Simulation summary

## pristine TiN (100) facet, N atom (in C9H17N2Zr; bonded to 2 C and Zr, and to Ti of the surface; one of 2 alike) of the adsorbed product of the step ZrCp(NMe2)3 → Zr(C5H5)(NMe2)2* + NMe2*, coverage 0.86 × 10¹⁴ cm⁻²
RPBE ΔSCF on r2SCAN+rVV10 geometries results
remark: not checked against measurements; the program warned about the relaxation's electronic state; the product may have lower forms
core-level N 1s binding-energy shift (relative to N bonded to 2 C and Zr in gaseous ZrCp(NMe2)3, a mean over 3 such atoms, after adding the adsorbate-free surface's work function): -1.16 eV

## monoclinic P21/c HfO₂ with 6.25% cation-site Ba doping and 3.12% of O sites vacant for charge compensation, on a (111) polar-phase template at 0% epitaxial strain, in its own energetically favored orientation, one Hf₃₀Ba₂O₆₂ quasirandom configuration
PBEsol results
remark: not checked against measurements; the monoclinic phase is strongly distorted
calculated band gap (counting any defect levels): 3.72 eV

## AlN (wurtzite), Ca content 25% and Sn content 25% of cation sites, stress-free, Al₂₄Ca₁₂Sn₁₂N₄₈ SQS supercell, one configuration
r2SCAN results
remark: not checked against measurements
lattice constant a: 3.377 Å
lattice constant c: 5.328 Å

## cubic NiSi₂ (Fm3̄m), fluorite structure, uniaxial tension along [100], all other stress components relaxed
PBEsol results
true tensile stress (at 15% tensile strain): 13.8 GPa
true tensile stress (at 17.5% tensile strain): 15.8 GPa
true tensile stress (at 20% tensile strain): 17.8 GPa
true tensile stress (at 22.5% tensile strain): 19.6 GPa
true tensile stress (at 25% tensile strain): 21.0 GPa
true tensile stress (at 27.5% tensile strain): 22.2 GPa

## I on NbSi₂(101̄2), Si-terminated and precovered with 5.2 I adatoms/nm², 1.53 nm² surface supercell
r2SCAN+rVV10//rev-vdW-DF2 results
remark: the same calculation in rev-vdW-DF2 missed its lab check on clean surfaces
adsorption energy (negative if bound): -2.56 eV
change in adsorption energy from the clean surface (positive if weaker): 0.33 eV

## arsenic vacancy near the interface between HfO₂ and Ga-terminated GaAs(001), 1.8 Å into the GaAs from interface 1, the upper cation-terminated (001) face of GaAs against HfO₂, site bonded to 4 Ga
TASK results
remark: one site in one model; shallow levels aren't counted; the defect moves or rebonds away from this site
stable charge with the Fermi level at the VBM of GaAs: 1 e
stable charge with the Fermi level at the CBM of GaAs: -3 e

## gas-phase dissociative electron attachment e⁻ + V(iPr)Cl3 → V(iPr)Cl2 + Cl⁻
CCSD(T)//ωB97X-D3(BJ) results
remark: not checked against measurements; some of this molecule's thresholds have a large triples correction
thermochemical threshold energy at 0 K: 0.04 eV

## initially clean monoclinic HfO₂(1̄11) with 3.1 S per nm² substituted for O, recoil ejection of HfS from the surface, HfS (bridging ligands included) given a 17.27 eV kick normal to and out of the surface, 4 Hf-O, 1 Hf-S and 1 S-Hf bonds to the surface, Hf lying 1.48 Å below the top atom, 1.31 nm² lateral cell, 0 K, one MD run, desorbing fragment = kicked atoms with retained ligands, minus any that broke loose
r2SCAN molecular dynamics results
remark: may be off, as the trajectory didn't conserve energy well
greatest force pulling the departing fragment back: 5.64 eV/Å
rise of the departing fragment at the greatest force: 0.65 Å

## gas-phase dissociative electron attachment e⁻ + CrO2(NEtMe)2 → CrO2(NEtMe)⁻ + NEtMe
r2SCAN-D4//ωB97X-D3(BJ) results
remark: not checked against measurements; the double hybrid and the other functionals disagree
thermochemical threshold energy at 0 K: 0.90 eV

## gas-phase complex formed between HfF₄ and (CH₃)₂NNH₂ before protolysis releases HF and leaves Hf(CH₃N(CH₃)NH)F₃, singlet spin state
PBE0-D3(BJ)//ωB97X-D3(BJ) results
remark: not checked against measurements
enthalpy at 298 K relative to the separated reactants: -106.8 kJ/mol

## 3C-SiC (F-43m), Fe on Si's site, 3C polytype, charge +2, spin 1, about Td symmetry, nucleus: Si with 4 C at 1.88 to 1.89 Å, 4.37 Å from the atom with the most spin, mean of 6 alike
PBEsol on HSE06 geometries results
remark: may be spin-contaminated; the isotropic part lacks core polarization
isotropic ²⁹Si hyperfine coupling a: -0.22 MHz
axial ²⁹Si hyperfine coupling b (A∥ = a + 2b): -0.18 MHz

## α-quartz SiO2 (P3221), Hf on Si's site next to Sn on Si's site, charge -1, spin 1/2, about C1 symmetry, nucleus: O with 1 Si at 1.59 Å and 1 Sn at 1.99 Å, 1.99 Å from the atom with the most spin
r2SCAN on HSE06 geometries results
remark: a lower, rearranged state exists
quadrupole coupling eQVzz/h of ¹⁷O: -3.95 MHz
net spin on the atom (in its Voronoi cell): 0.060 electrons

## the sublimation 2 CdI2(s) → Cd2I4(g), layered structure, space group P3m1, 10 formula units per primitive cell
r2SCAN+rVV10//rev-vdW-DF2 results
remark: the same calculation in rev-vdW-DF2 missed its lab check on differences between like compounds
static sublimation energy (no vibrations): 218.8 kJ/mol
sublimation enthalpy at 298 K (estimated as the static energy minus 2RT): 213.9 kJ/mol

## amorphous indium tungsten zinc oxide (In:W:Zn = 3:1:2 in atomic ratio) with interstitial hydrogen, independent structural model 5 with 155 atoms
HISS results
remark: a learned potential made the glass; the activation energy is too high, to judge by measurements on In-Ga-Zn oxides
long-range migration barrier from the deepest site (charge +1): 1.36 eV

## amorphous In-Zn oxide (In:Zn = 2:1), O atom (neighbours Zn at 2.01 Å (which has 4 O), In at 2.11 Å (5 O), In at 2.20 Å (5 O), In at 2.32 Å (4 O); 3.29 Å from the defect) at an O vacancy (charge 0; the missing O was bonded to 3 In; nearest metals In at 1.4 Å, In at 2.1 Å, In at 2.4 Å, In at 3.3 Å and In at 3.3 Å), 1 eV broadening, energy scale calibrated to ZnO's measured peak
r2SCAN with half a core hole results
remark: not checked against measurements; a learned potential made the glass
peak cross-section of the O K-edge absorption (the only peak): 1.19 Mb

## hydroxylated anatase TiO2(001), with 4.7 terminal OH per nm², C atom (in C11H19O2Ti; bonded to 3 C and Ti; one of 5 alike) of the adsorbed product of the step O-Ti(C5Me5)(OMe)2* + H2O → O-Ti(C5Me5)(OH)(OMe)* + MeOH (earlier: Ti(C5Me5)(OMe)3 binds at O-H and loses OMe as MeOH), coverage 0.78 per nm²
r2SCAN+rVV10 results
remark: the real surface's full reconstruction is left out; the product may have lower forms
shortest bond length C-C: 1.41 Å
longest bond length C-C: 1.49 Å
bond length C-Ti: 2.41 Å
height above the adsorbate-free surface's top heavy atom: 3.2 Å

## adsorbate-free NiAl(110), ordered monolayer of the carboxylic acid C13H26O2 (R-COOH → RCOO* + ½ H2, R = dodecyl), surface density 3.46 molecules per nm², 2 in each cell
rev-vdW-DF2 results
remark: not checked against measurements
reaction energy per molecule (from the uncoated surface and the gas, negative if favourable): -2.43 eV
reaction energy per area (from the uncoated surface and the gas, negative if favourable): -8.4 eV/nm²
work function of the uncoated surface: 4.89 eV

## reactant complex (RC) for the ligand-exchange reaction ZrH₃Cl + AlH₃ → ZrH₄ + AlH₂Cl in the gas phase, singlet spin state
PBE0-D3(BJ)//ωB97X-D3(BJ) results
remark: not checked against measurements
enthalpy at 298 K relative to the separated reactants: -202.2 kJ/mol

## bare TiC(100), ordered monolayer of the thiol C12H26S (R-SH → RS* + ½ H2, R = dodecyl), 4.29 molecules per nm², 2 per cell
r2SCAN+rVV10 on rev-vdW-DF2 geometries results
remark: not checked against measurements
reaction energy per molecule (from the uncoated surface and the gas, negative if favourable): -1.68 eV
work function of the uncoated surface: 4.55 eV

## corundum (Al₂O₃), Ga-Cu pair (Ga_{Al}–Cuᵢ), charge +1, atom: Cu with 6 O at 2.05 to 2.07 Å and 2 Al at 2.18 to 2.20 Å, part of the defect
r2SCAN results
Bader charge of Cu (ground state): 0.54 e

## In2O3 (Ia-3) with I on 1.04% of the O sites (4.8×10²⁰ cm⁻³), periodic array of neutral dopants, at the undoped r2SCAN lattice, no spin-orbit coupling
r2SCAN results
remark: the same calculation in HSE06 missed its lab check
rise of the absorption edge (undoped host with as many electrons in rigid bands): 0.854 eV
optical effective mass (undoped host with as many electrons in rigid bands): 0.329 m_e
unscreened plasma energy (undoped host with as many electrons in rigid bands): 1.41 eV

## gas-phase ligand exchange between SiHF₃ and BH₃ to form SiH₂F₂ and BH₂F
r2SCAN-D4//ωB97X-D3(BJ) results
remark: not checked against measurements
reaction enthalpy at 298 K: 10.9 kJ/mol

## Nb_n cluster (n = 2) adsorbed on a 1T-phase SnS₂ monolayer, most stable isomer identified, with any surface reaction
rev-vdW-DF2 results
remark: the same calculation in r2SCAN+rVV10 missed its lab check; it reacts with the surface, and a lower structure may well be missing
binding energy per atom against isolated adatoms (positive if bound): 0.70 eV
energy per atom relative to the bulk metal: -0.08 eV

## bare Mo(110), Cl atom (bonded to 3 Mo of the surface; one of 3 alike) of reacted SiMeCl3 (split into CH3Si (on Mo) and 3 × Cl (on Mo)), coverage 0.89 per nm²
PBEsol ΔSCF on r2SCAN+rVV10 geometries results
remark: its lab check passed, but had no case like this; other products may be lower
core-level Cl 2p3/2 binding energy (from the Fermi level, calibrated to one measured line): 199.54 eV

## isolated Ag adatom on an unsupported 1T-HfS₂ monolayer
HSE06 results
remark: a shallow level, mostly set by the cell's size; depends on the cell's size; such values missed their lab check
transition level above valence band (+1/0): 1.92 eV
transition level below conduction band (+1/0): 0.27 eV
transition level relative to the vacuum level (+1/0): -5.14 eV

## clean (1̄11) face of ZrO₂ in the monoclinic phase, Cl atom (bonded to Ta; Cl-Ta 2.31 Å; one of 2 alike) of intact adsorbed TaCl5, coverage 0.75 × 10¹⁴ cm⁻²
HSE06 ΔSCF on r2SCAN+rVV10 geometries results
remark: its lab check passed, but had no case like this
core-level Cl 2p3/2 binding energy (from the vacuum level of the adsorbate-free surface, calibrated to one measured line): 204.12 eV

## 2H-WS₂ (P63/mmc) with a substitutional N_S density of 3.7×10²⁰ cm⁻³ (1% of the S sublattice), bulk layered compound, periodic impurities in the neutral charge state, lattice vectors from r2SCAN+rVV10 before doping, SOC off
TASK on r2SCAN+rVV10 geometries results
remark: the same calculation in HSE06 missed its lab check
calculated change in the band gap (undoped host with as many holes in jellium): 0.003 eV
optical effective mass (undoped host with as many holes in jellium): 0.686 m_e
unscreened plasma energy (undoped host with as many holes in jellium): 0.859 eV

## HNMe2 adsorbed on AlN(10-10), with one OH on each top Al and one H on each top N, intact molecule, surface coverage 1.08 nm^-2
r2SCAN+rVV10 results
remark: not checked against measurements; the surface is metastable, as it has a lower form
adsorption energy (negative if bound): -0.65 eV

## a regular As-As bond with added 2 H near the interface of Al2O3 on As-terminated In0.5Ga0.5As(001), 1.2 Å into the In0.5Ga0.5As from interface 2, the lower As-terminated (001) face of In0.5Ga0.5As against Al2O3
r2SCAN results
remark: one site in one model; one charge is only metastable; the passivant doesn't stay bonded at the defect; includes a wider rearrangement of the stack; its depth differs with its charge; the same calculation in HSE06 missed its lab check
transition level above valence band of In0.5Ga0.5As (+2/+1): -0.88 eV
transition level above valence band of In0.5Ga0.5As (+2/0): -0.79 eV

## amorphous Ga-Zn oxide (Ga:Zn = 1:1), O atom (bonded to 2 Ga and 2 Zn; 3.86 Å from the defect) at interstitial H (charge +1; as a hydroxyl; nearest metals Ga at 2.3 Å, Ga at 2.3 Å, Zn at 2.4 Å, Ga at 2.7 Å and Zn at 3.0 Å)
HSE06 on r2SCAN geometries results
remark: such values missed their lab check; a learned potential made the glass; includes a lasting rearrangement of the glass
quadrupole coupling C_Q of ¹⁷O: 3.79 MHz

## cubic Ir (Fm3̄m), off-center F_Ir paired with off-center O_Ir, supercell of 108 sites, F and O 2.22 Å apart on sites 2.72 Å apart, no host atom adjacent to both, 3 Ir around F, 2 Ir around O
r2SCAN results
change in the relaxation volume on pairing: 0.0 Å³
largest displacement of a host atom: 0.09 Å
Bader charge of F: -0.62 e
shortest F-Ir distance: 2.18 Å
displacement of F off the lattice site: 0.75 Å
Bader charge of O: -0.72 e

## Si₂Cl₆* → SiCl₂SiCl₃* + Cl* over Si-terminated tetragonal MoSi₂(112) in the presence of 2.4 (CH₃)₃CN per nm², 1.65 nm² surface supercell
harmonic transition-state theory on RPBE//rev-vdW-DF2 results
remark: the barrier may be too low, as DFT didn't follow the whole path; may be too fast, as any rise to the separated fragments isn't counted
log10 of the reaction probability per collision from the gas (300 °C, if the layer doesn't block it): -14.7